Computed values

We ran HSE06+TS (on r²SCAN+rVV10's structures) on InSbS₃ (space group #62) (scheme: MBD-FI, parts: chains) and found that its HSE06+TS chain binding energy is 496 meV/Å.